DFT results

Cl6 Fr2 In1 Li1 (No. 225), neutral Li interstitial, 30-atom cell / DFT-r2SCAN / maximum atomic displacement in the host lattice 0.399 angstrom
SrLa2 (P-3m1), (10-11) surface, 12.4 Å film / DFT-r2SCAN / surface formation energy 0.61 J/m^2
C1 Y2 (No. 227), (0 0 1)-oriented surface, 10.2 Å film / MACE-MPA-0 (machine-learned potential) / surface formation energy 0.86 J/m^2
Ca1 Pd3 Si2 (No. 44), Ta-on-Ca substitution (site 2 of 2), 1 in 6 / optB88-vdW (remark: doubtful: it includes the strain energy of another functional's geometry) / energy of substitution 3.74 eV
MoAl (P4/nmm), (100) surface, 9.6 Å film / r²SCAN+SOC / N(E) within ~0.2 eV of E_F 0.735 states/eV per atom
Ag1 S2 Y1 (No. 12) / TASK / hole effective mass (harmonic mean over directions) 0.539 m0
B2 RhAl, Nb-on-Al substitution, 1 in 16 / DFT-r2SCAN / energy of substitution 2.26 eV
Ti10Ga3As3 (P-62m), neutral Ti vacancy (next to 3 As, 3 Ga and 2 Ti), 48-atom cell / DFT-r2SCAN / N(E) within ~0.4 eV of E_F 0.712 states/eV per atom
O1 Zn2 Zr4 (No. 2) / DFT-r2SCAN / average volume per atom 17.5 Å3/atom
Ni4 Sn6 Y1 (No. 121) / DFT-HSE06 / N(E) within ~0.4 eV of E_F 0.396 states/eV per atom
orthorhombic perovskite CaVO3, (1 0 0)-oriented surface, 10.6 Å film / r²SCAN+D3(BJ) / WF 4.07 eV
Al9 Cu4 Pt2 (No. 146) / r²SCAN-L / N(E) within ~0.4 eV of E_F 0.233 states/eV per atom
Au6 Ga1 Zn8 (No. 148) / DFT-r2SCAN / lattice parameter along the a axis 7.435 angstrom / lattice parameter c 16.20 angstrom / mass density 11.40 g/cm^3 / mean nearest-neighbour (NN) spacing 2.570 angstrom / smallest interatomic separation 2.554 angstrom
Ag3 As2 Ca3 Sb1 (No. 189), (10-10)-oriented surface, 6.2 Å film / DFT-r2SCAN (remark: doubtful) / WF 2.64 eV
V2GaC MAX phase, As-on-Ga substitution, 1 in 8 / PBEsol+DMFT / largest long-lived d-shell local moment in the paramagnetic state 0.143 μ_B / largest instantaneous d-electron local moment 1.797 μ_B
Fe1 Nb8 (No. 69), (0 1 0)-oriented surface, 19.4 Å film / MACE-MPA-0 (machine-learned potential) / surface formation energy 2.22 J/m^2